Compound & Symmetry & Method & V/N [A^3/atom] \\
\hline
perovskite Ti$_{3}$AlC & - & r²SCAN & 14.5 \\
Al17O21N3 & P1 & r²SCAN & 9.2 \\
GeSiO$_{4}$ & No. 20 & r²SCAN & 14.3 \\
Hf3Co4Si4 & Immm & r²SCAN & 13.7 \\
BaCoF$_{6}$ & No. 166 & r²SCAN+U & 13.6 \\
CeY$_{4}$S$_{7}$ & No. 8 & r²SCAN & 23.4 \\
Ge$_{2}$Sb$_{2}$Se$_{5}$ & No. 164 & rev-vdW-DF2 & 25.1 \\
VWC & No. 156 & r²SCAN & 11.6 \\
Ni$_{5}$O$_{8}$ & No. 166 & HSE & 10.2 \\
NaCu2TaS4 & Ama2 & r²SCANh & 24.2 \\
CrMnSi2 & P21 & r²SCAN & 11.9 \\
V$_{2}$RuN & No. 194 & r²SCAN & 11.1 \\